DFT results

[r2SCAN] YScAgCu (space group F-43m), (110) surface, 7.2 Å film: mean nearest-neighbour (NN) spacing = 2.861 angstrom, film thickness (nucleus to nucleus) = 5.058 angstrom, min. internuclear distance = 2.737 angstrom
[r2SCAN] Y3Te2S2 (space group C2/m), (001) surface, 7.2 Å film: mean nearest-neighbour (NN) spacing = 2.800 angstrom, film thickness (nucleus to nucleus) = 5.609 angstrom, min. internuclear distance = 2.703 angstrom
[HSE06+D3] ScBi2SbTe6 (space group Pm, #6), atomically thin sheet, 1L: mean nearest-neighbour (NN) spacing = 2.950 angstrom, vertical distance between the top and bottom atoms = 7.372 angstrom, unit-cell parameter a = 4.259 angstrom, b = 7.440 angstrom
[HSE06] alpha-sodium antimony disulfide(0 0 1) surface, d_slab = 11.3 Å: mean nearest-neighbour (NN) spacing = 2.531 angstrom, film thickness (nucleus to nucleus) = 8.718 angstrom, min. internuclear distance = 2.356 angstrom